Na2Sn3GeTe6 (C2/m)
functional: SOGGA
remark: doubtful: it includes the strain energy of another functional's geometry
formation energy per atom: -0.4 eV/atom

S1 Se5 Sn7 Te1 (R3m, No. 160)
functional: r²SCAN
formation energy per atom: -0.4 eV/atom

Mg2Zr2Pt3 (R-3m)
functional: PET-OMat-S (machine-learned potential)
formation energy per atom: -0.9 eV/atom

Mg1 Si4 Sr1 (P6/mmm, No. 191)
functional: rSCAN
remark: doubtful: it includes the strain energy of another functional's geometry
formation energy per atom: -0.1 eV/atom

Ag1 I1 O2 Sr2 (R-3m, No. 166)
functional: r²SCAN
formation energy per atom: -2.1 eV/atom

Co3 Mn1 (P-6m2, No. 187)
functional: PET-OMat-S (machine-learned potential)
formation energy per atom: 0.0 eV/atom

Pt3 Rh2 Zn3 (C222, No. 21)
functional: r2SCAN+SOC
formation energy per atom: -0.3 eV/atom

Al4 Ca2 Ga3 Ni1 (P-4m2, No. 115)
functional: PET-OMat-S (machine-learned potential)
formation energy per atom: -0.3 eV/atom